initially clean monoclinic HfO$_{2}$(-111) with 3.1 HCl per nm² adsorbed, removal of one surface atom as H2O(g), 1.31 nm² surface cell; r2SCAN+rVV10 (remark: not checked against measurements; a rebuilt layer, which a real surface needn't reach; an upper bound); energy of removal at the most favourable site found, using surface ligands where any are needed: 2.16 eV
initially bare Si0.5Ge0.5(100), with buckled dimers (p(2×2)), after adsorbing 3.3 HF per nm², removal of one surface atom as GeH(g), 1.23 nm² surface cell; r2SCAN+rVV10 (remark: not checked against measurements; an upper bound; one random arrangement of the alloy); energy of removal at the most favourable site found, using surface ligands where any are needed: 5.85 eV
(111) surface of cubic bixbyite Y$_{2}$O$_{3}$, initially clean, following adsorption of 4.6 HCl nm⁻², removal of one surface atom as H2O(g), 1.94 nm² surface cell; r2SCAN+rVV10 (remark: not checked against measurements; a rebuilt layer, which a real surface needn't reach; an upper bound); energy of removal at the most favourable site found, using surface ligands where any are needed: 1.37 eV
fluorine-terminated wurtzite ZnO(0001) with 5.6 F/nm² in bridging sites, after HF adsorption at 3.7 molecules/nm², removal of one surface atom as H2O(g), 1.08 nm² surface cell; rev-vdW-DF2//r2SCAN+rVV10 (remark: not checked against measurements; a rebuilt layer, which a real surface needn't reach; an upper bound; the polar slab has an unscreened field); energy of removal at the most favourable site found, using surface ligands where any are needed: 1.92 eV
Br-covered Al(111) at a coverage of 3.6 Br atoms/nm², starting from the clean surface, removal of one surface atom as AlBr3(g), 0.83 nm² surface cell; r2SCAN+rVV10 (remark: not checked against measurements; an upper bound); energy of removal at the most favourable site found, using surface ligands where any are needed: 1.52 eV
H-passivated Si(111) slab, one H per top Si atom, with 5.2 HCl per square nanometre adsorbed on it, removal of one surface atom as SiCl3(g), 1.15 nm² surface cell; HSE06//r2SCAN+rVV10 (remark: not checked against measurements; a rebuilt layer, which a real surface needn't reach; an upper bound); energy of removal at the most favourable site found, using surface ligands where any are needed: 3.01 eV
initially bare InP(110), after adsorbing 12.2 F per nm², removal of one surface atom as In(g), 1.47 nm² cell; r2SCAN+rVV10 (remark: not checked against measurements; a rebuilt layer, which a real surface needn't reach; an upper bound); energy of removal at the most favourable site found, using surface ligands where any are needed: 4.80 eV
initially bare Cu(110), after adsorbing 2.8 I per nm², removal of one surface atom as CuI(g), 0.72 nm² cell; RPBE//r2SCAN+rVV10 (remark: not checked against measurements; an upper bound); energy of removal at the most favourable site found, using surface ligands where any are needed: 2.87 eV
bare Ni(111), removal of one surface atom as Ni(g), 0.62 nm² cell; RPBE//r2SCAN+rVV10 (remark: not checked against measurements; an upper bound); energy of removal at the most favourable site found, using surface ligands where any are needed: 5.13 eV
F-covered RuAl(110) at a coverage of 8.0 F atoms/nm², starting from the clean surface, removal of one surface atom as RuF5(g), 1.00 nm² surface cell; r2SCAN+rVV10 (remark: not checked against measurements; a rebuilt layer, which a real surface needn't reach; an upper bound; its electronic state is in doubt; r2SCAN+rVV10's magnetism here may be an artefact); energy of removal at the most favourable site found, using surface ligands where any are needed: 14.32 eV
initially bare AlN(10-10), after adsorbing 4.3 F per nm², removal of one surface atom as AlF3(g), 0.93 nm² cell; r2SCAN+rVV10 (remark: not checked against measurements; a rebuilt layer, which a real surface needn't reach; an upper bound); energy of removal at the most favourable site found, using surface ligands where any are needed: 7.46 eV
Br-covered NiAl(110) at a coverage of 8.7 Br atoms/nm², starting from the clean surface, removal of one surface atom as Ni(g), 0.92 nm² surface cell; RPBE//r2SCAN+rVV10 (remark: not checked against measurements; an upper bound); energy of removal at the most favourable site found, using surface ligands where any are needed: 4.66 eV
previously adsorbate-free (100) face of MgO loaded with 5.7 HCl per square nanometer, removal of one surface atom as MgCl2(g), 1.41 nm² surface cell; r2SCAN+rVV10 (remark: not checked against measurements; a rebuilt layer, which a real surface needn't reach; an upper bound); energy of removal at the most favourable site found, using surface ligands where any are needed: 3.15 eV
H-covered Mo(110) at a coverage of 14.3 H atoms/nm², starting from the clean surface, removal of one surface atom as Mo(g), 0.84 nm² surface cell; rev-vdW-DF2//r2SCAN+rVV10 (remark: not checked against measurements; an upper bound); energy of removal at the most favourable site found, using surface ligands where any are needed: 8.37 eV
TiN(100), starting from the clean surface, with 2.8 N per nm² each exchanged for 2 O, removal of one surface atom as TiO2(g), 0.71 nm² surface cell; rev-vdW-DF2//r2SCAN+rVV10 (remark: not checked against measurements; a rebuilt layer, which a real surface needn't reach; an upper bound); energy of removal at the most favourable site found, using surface ligands where any are needed: 5.70 eV
rearranged model of amorphous InGaZnO$_{4}$ with OH termination in which fluorine replaces 3.4 OH groups per square nanometer, removal of one surface atom as ZnF2(g), 1.16 nm² surface cell; HSE06//r2SCAN+rVV10 (remark: not checked against measurements; an upper bound; one patch of a glass that a learned potential made); energy of removal at the most favourable site found, using surface ligands where any are needed: 3.66 eV
rearranged form of amorphous Al2O3 with F, after replacing 0.9 O per nm² by 2 F each, removal of one surface atom as AlF3(g), 1.11 nm² cell; rev-vdW-DF2//r2SCAN+rVV10 (remark: not checked against measurements; an upper bound; one patch of a glass that a learned potential made); energy of removal at the most favourable site found, using surface ligands where any are needed: 3.71 eV
F-covered Ge(100) at 15.6 F atoms/nm², starting from the clean p(2×2) buckled-dimer surface, removal of one surface atom as GeF2(g), 1.28 nm² surface cell; r2SCAN+rVV10 (remark: not checked against measurements; a rebuilt layer, which a real surface needn't reach; an upper bound); energy of removal at the most favourable site found, using surface ligands where any are needed: 1.79 eV
initially bare Ru(0001), after adsorbing 5.3 H per nm², removal of one surface atom as Ru(g), 0.76 nm² cell; r2SCAN+rVV10 (remark: not checked against measurements; an upper bound); energy of removal at the most favourable site found, using surface ligands where any are needed: 8.14 eV
4H-SiC(0001) surface with one OH on every topmost Si atom, after substitution of F for 12.2 OH per nm², removal of one surface atom as SiF(g), 0.98 nm² surface cell; rev-vdW-DF2//r2SCAN+rVV10 (remark: not checked against measurements; a rebuilt layer, which a real surface needn't reach; an upper bound; on the hexagonally stacked one of this polytype's two terraces; the starting surface has a lower form); energy of removal at the most favourable site found, using surface ligands where any are needed: 9.26 eV
cubic TaN(100) + 7.8 Cl/nm² (adsorbed on the bare surface), removal of one surface atom as TaCl(g), 0.77 nm² surface cell; RPBE//r2SCAN+rVV10 (remark: not checked against measurements; an upper bound; r2SCAN+rVV10's magnetism here may be an artefact; the starting surface has a lower form); energy of removal at the most favourable site found, using surface ligands where any are needed: 6.02 eV
structurally rearranged amorphous SiO$_{2}$ carrying free OH groups after adsorbing 4.1 HF molecules per square nanometer, removal of one surface atom as H2O(g), 1.45 nm² surface cell; rev-vdW-DF2//r2SCAN+rVV10 (remark: not checked against measurements; a rebuilt layer, which a real surface needn't reach; an upper bound; one patch of a glass that a learned potential made); energy of removal at the most favourable site found, using surface ligands where any are needed: 0.79 eV
fluorinated monoclinic ZrO2(001), with 7.5 bridging F per nm², after adsorbing 3.7 HF per nm², removal of one surface atom as H2O(g), 1.07 nm² cell; rev-vdW-DF2//r2SCAN+rVV10 (remark: not checked against measurements; an upper bound); energy of removal at the most favourable site found, using surface ligands where any are needed: 1.96 eV
rutile SnO$_{2}$(110) fluorinated to 4.7 terminal and 4.7 bridging F/nm² and then modified by replacing 3.1 O/nm² at 2 F per O removed, removal of one surface atom as SnF4(g), 1.29 nm² surface cell; RPBE//r2SCAN+rVV10 (remark: not checked against measurements; a rebuilt layer, which a real surface needn't reach; an upper bound; sensitive to the slab's thickness); energy of removal at the most favourable site found, using surface ligands where any are needed: -0.28 eV
single-layer MoS$_{2}$ with 0.7 adsorbed O atoms per nm², removal of one surface atom as SO(g), 1.40 nm² surface cell; rev-vdW-DF2//r2SCAN+rVV10 (remark: not checked against measurements; an upper bound); energy of removal at the most favourable site found, using surface ligands where any are needed: 3.61 eV
O-covered Pt(111) at a coverage of 30.0 O atoms/nm², starting from the clean surface, removal of one surface atom as PtO2(g), 0.80 nm² surface cell; RPBE//r2SCAN+rVV10 (remark: not checked against measurements; a rebuilt layer, which a real surface needn't reach; an upper bound; its electronic state is in doubt; r2SCAN+rVV10's magnetism here may be an artefact); energy of removal at the most favourable site found, using surface ligands where any are needed: 4.60 eV
rearranged hexagonal La$_{2}$O$_{3}$(0001) surface, hydroxylated with OH groups, with 10.0 Cl/nm² substituted one-for-one for OH, removal of one surface atom as LaCl3(g), 1.20 nm² surface cell; RPBE//r2SCAN+rVV10 (remark: not checked against measurements; a rebuilt layer, which a real surface needn't reach; an upper bound); energy of removal at the most favourable site found, using surface ligands where any are needed: 2.70 eV
F-covered W(110) at a coverage of 21.2 F atoms/nm², starting from the clean surface, removal of one surface atom as WF5(g), 0.85 nm² surface cell; rev-vdW-DF2//r2SCAN+rVV10 (remark: not checked against measurements; a rebuilt layer, which a real surface needn't reach; an upper bound); energy of removal at the most favourable site found, using surface ligands where any are needed: 1.74 eV
Cl-covered Ir(111) at a coverage of 7.9 Cl atoms/nm², starting from the clean surface, removal of one surface atom as IrCl3(g), 0.76 nm² surface cell; RPBE//r2SCAN+rVV10 (remark: not checked against measurements; an upper bound); energy of removal at the most favourable site found, using surface ligands where any are needed: 3.74 eV
rearranged form of fluorinated rutile TiO2(110), with terminal F and bridging F, after replacing 0.9 O per nm² by 2 F each, removal of one surface atom as TiF4(g), 1.15 nm² surface cell; RPBE//r2SCAN+rVV10 (remark: not checked against measurements; an upper bound; sensitive to the slab's thickness); energy of removal at the most favourable site found, using surface ligands where any are needed: 0.67 eV
initially bare bixbyite In2O3(111), after adsorbing 10.1 HBr per nm², removal of one surface atom as InBr3(g), 1.78 nm² cell; r2SCAN+rVV10 (remark: not checked against measurements; a rebuilt layer, which a real surface needn't reach; an upper bound); energy of removal at the most favourable site found, using surface ligands where any are needed: 1.29 eV